diamond cubic Si (Fd-3m), interstitial Cu, charge 0, spin 1/2, about Td symmetry, nucleus: Si with 4 Si at 2.36 Å, 4.69 Å from the atom with the most spin, mean of 4 alike
functional: r2SCAN on HSE06 geometries
remark: probably depends on the cell's size; the isotropic part lacks core polarization
isotropic hyperfine constant a(²⁹Si): -24.9 MHz
²⁹Si anisotropic hyperfine parameter b (with A∥ = a + 2b): -0.41 MHz

4H-silicon carbide, Sc–Al defect pair (ScSi–AlSi), 4H polytype, charge -1, spin 1/2, on the hexagonal site of Si and the quasi-cubic site of Si, about Cs symmetry, nucleus: Si with 4 C at 1.87 to 1.89 Å, 4.5 Å from the atom with the most spin, mean of 2 alike
functional: r2SCAN on HSE06 geometries
remark: the isotropic part lacks core polarization
isotropic hyperfine constant a(²⁹Si): -7.80 MHz
²⁹Si anisotropic hyperfine parameter b (with A∥ = a + 2b): -2.11 MHz